Computed values

1. α-quartz SiO2(0001) + 4.9 HF nm⁻² (added to the bare, siloxane-closed surface), recoil ejection of SiF2 from the surface, whole SiF2 group kicked along the outward surface normal, 2 Si–O bonds to the surface, group's Si atom 1.34 Å below the topmost atom, 1.44 nm² cell, 0 K: r2SCAN (remark: not checked against measurements) unrelaxed binding energy of SiF2 (cost of removal as a neutral unit, all atoms fixed) 10.50 eV
2. (111) face of germanium with one hydrogen atom bonded to each outermost atom, recoil ejection of Ge from the surface, Ge given momentum along the outward surface normal, 4 Ge-Ge bonds to the rest of the surface, Δz = 2.34 Å below the highest atom, 1.25 nm² cell, 0 K: r2SCAN (remark: this method missed its lab check on differences between elements' cohesive energies) energy required to fully detach neutral Ge without re-optimisation of any atomic positions 7.73 eV
3. clean Al(110) surface after addition of 8.9 O/nm², recoil ejection of O from the surface, topmost O, bonded to 2 Al atoms of the slab, initial velocity along the outward normal, 0.90 nm² supercell, T = 0 K: PBEsol on r²SCAN geometries (remark: the same calculation in r2SCAN missed its lab check on differences between elements' cohesive energies) energy required to fully detach neutral O without re-optimisation of any atomic positions 8.84 eV
4. reconstructed clean monoclinic HfO2(001) in which each replaced O then gave way to 2 Cl, at 0.9 per nm², recoil ejection of Cl from the surface, outermost Cl coordinated to 1 Hf of the surface, kicked straight out along the normal, lateral cell area 1.06 nm², 0 K: r²SCAN+rVV10 on r²SCAN geometries (remark: not checked against measurements) energy required to fully detach neutral Cl without re-optimisation of any atomic positions 5.75 eV
5. surface obtained by adding 6.8 HBr units per nm² to clean Si(100) with p(2×2) dimer buckling, recoil ejection of SiHBr2 from the surface, COM kick to SiHBr2 along the outward normal, 1 Si-Si bond to slab, group's Si at depth 1.29 Å from topmost atom, A_cell = 1.18 nm², T = 0 K: RPBE on r²SCAN geometries (remark: the same calculation in r2SCAN missed its lab check on differences between elements' cohesive energies) unrelaxed binding energy of SiHBr2 (cost of removal as a neutral unit, all atoms fixed) 1.93 eV
6. rearranged form of amorphous Al2O3 with OH, then modified (added HCl: 5.4 per nm²), recoil ejection of AlCl3 from the surface, kick along the outward normal to the group AlCl3 as a whole, which has 1 Al-O bond to the surface and whose Al lies 1.57 Å below the highest atom, 1.11 nm² cell at 0 K: PBEsol on r²SCAN geometries (remark: not checked against measurements; a learned potential made the glass) unrelaxed binding energy of AlCl3 (cost of removal as a neutral unit, all atoms fixed) 4.19 eV